DFT results

r²SCAN+SOC predicts that a RuMoNb3(110) slab (space group Cmcm) (8.7 Å slab) has a work function of 3.89 eV.
HSE06 predicts that a Fe substitutional on Cr (Fe(Cr)) in InAu6Cr (space group P4/mmm) (1 in every 4 substituted) (remark: not the ground state) has a net spin moment of the cell of 16.42 μB and a largest spin moment on one atom of 4.168 μB.
r2SCAN predicts that an As substitutional on Ge (As(Ge)) in Sc4GeTe3 (space group Cmmm) (1 in every 4 substituted) has a density of states within about 0.4 eV of the Fermi level of 0.516 states/eV per atom.
PBEsol+D3(BJ) predicts that a neutral missing Br atom (v(Br)) in HgAg2Br2I2 (space group P2) (28-atom supercell) (remark: doubtful: the moment doesn't fit the electron count, so bands are partly filled on this k-mesh) has a net spin moment of the cell of 0.716 μB and a largest spin moment on one atom of 0.181 μB.
PBEsol predicts that neutral antisite Sn on the Pd sublattice (Sn(Pd)) (site 5 of 5) in Sn3Pd12Ti (space group P4/mmm) (32-atom supercell) has a density of states within about 0.4 eV of the Fermi level of 0.387 states/eV per atom.
r²SCAN+D3(BJ) gives a neutral I vacancy (v(I)) (site 1 of 4) in I (space group C2) (24-atom supercell) a net spin moment of the cell of 1 μB and a largest spin moment on one atom of 0.154 μB.
WC gives a PbTe2(001) slab (space group Pa-3) (3.8 Å slab) a work function of 4.01 eV.
HISS predicts that a film, in (11-20) orientation, of Al2PtCa (~9 Å thick, indexed on the ordered crystal's axes) has a calculated band gap of 0.00 eV.
r2SCAN predicts that an In substitutional on Zn (In(Zn)) in ZnNi4Mg (space group F-43m) (1 in every 4 substituted) has a density of states within about 0.4 eV of the Fermi level of 0.932 states/eV per atom.
r2SCAN gives a neutral C interstitial (C(i)) in SnRh4Mg2Ge (space group P4/mmm) (32-atom cell, chemical potentials of the pure elements) a formation energy of 3.20 eV.
r²SCAN+SOC gives a Ru3V2Ge2(11-20) slab (space group R3m) (8.3 Å slab) a density of states within about 0.2 eV of the Fermi level of 0.553 states/eV per atom.
HSE06 predicts that the (100) surface of NaMg2InSe4 (space group I-42m) (12.5 Å film) has a calculated smallest direct gap of 2.165 eV.
vdW-DF3-opt1 gives Pt2Si (space group P31m) a density of states within about 0.4 eV of the Fermi level of 0.215 states/eV per atom.
r²SCAN+rVV10 gives a CdGeTeO6(11-20) slab (space group P312) (7.6 Å slab) an electron affinity of 6.26 eV.
PBEsol predicts that a Cu substitutional on Mo (Cu(Mo)) in MoP (space group P3m1) (1 in every 18 substituted) has a density of states within about 0.4 eV of the Fermi level of 0.382 states/eV per atom.
vdW-DF2 gives NiIrSr2O6 (space group I4/m) a density of states within about 0.2 eV of the Fermi level of 0.257 states/eV per atom, a spin polarisation near the Fermi level of 39.64 % and a largest spin moment on one atom of 1.655 μB.
MVS gives neutral antisite Ir on the Fe sublattice (Ir(Fe)) in IrFe3Sc2 (space group R-3m) (24-atom supercell) a density of states within about 0.4 eV of the Fermi level of 0.488 states/eV per atom, a spin polarisation near the Fermi level of -21.17 %, a net spin moment of the cell of 25.88 μB and a largest spin moment on one atom of 2.847 μB.
r2SCAN gives a film, in (110) orientation, of BiCuCa (~9 Å thick, outermost Ca replaced by Sr) an ionization energy of 2.71 eV.
PBEsol predicts that Al2InAs2Sb (space group Cm) (remark: doubtful: it relaxed to a cell whose proportions differ from the given one's by over 8%) has a bulk modulus of 60 GPa.
PBEsol gives AlCuLaSi2 (space group I-4m2) (remark: without LO-TO splitting) a highest zone-center phonon of 378 cm⁻¹.
r2SCAN predicts that Au8SiGeO8 (space group P-4) (remark: doubtful: two programs disagree under PBEsol) has a mean distance to the nearest neighbour of 1.872 Å, a lattice constant a of 7.128 Å and a lattice constant c of 5.420 Å.
HSE06 gives a neutral missing O atom (v(O)) (site 1 of 5) in Lu2GeSiO7 (space group Cm) (33-atom supercell) a calculated widest gap near the Fermi level of 5.003 eV and a calculated gap between filled and empty levels of 5.003 eV.
r2SCAN gives a neutral missing Ge atom (v(Ge)) (site 3 of 3) in Ge3Si (space group P2_1/m) (32-atom supercell) a calculated gap between filled and empty levels of 0.000 eV.
HISS predicts that FrRb4H5 (space group Immm) has a calculated smallest direct gap of 3.896 eV.